ωB97M(2)//PBE0-D3(BJ) run on gas-phase reaction Hf(N(CH3)2)4 → HfH(N(CH3)2)3 + CH3NCH2 (remark: the same calculation in ωB97M-V missed its lab check on main-group barriers; the saddle lies below the separated products) finished: ΔH‡ at 298 K for one step = 170.2 kJ/mol
r²SCAN-D4//PBE0-D3(BJ) run on the gas-phase reaction TeH(CF3) → Te + CHF3 (remark: not checked against measurements; the products need a change of spin) finished: enthalpy of activation, ΔH‡, at T = 298 K for one step = 199.0 kJ/mol
optB88-vdW//PBE0-D3(BJ) run on gas-phase reaction HiPr-amd → CH3CH(CH3)NC(CH3)NC(CH3)CH3 + H2, HiPr-amd: N,N'-diisopropylacetamidine (remark: the same calculation in ωB97M-V missed its lab check on main-group barriers) finished: ΔH‡ at 298 K for one step = 183.1 kJ/mol
CCSD(T)//ωB97X-D3(BJ) run on gas-phase reaction MoOF4 + SiH3NHSiH3 → Mo(N(SiH3)2)(OH)F4, second reactant: a molecular model of an imide bridge; surface modeled: silicon nitride (remark: not checked against measurements; its basis overbinds saddles with such heavy atoms, so the barrier is probably too low) finished: singlet TS enthalpy relative to isolated reactants (T = 298 K) = 149.0 kJ/mol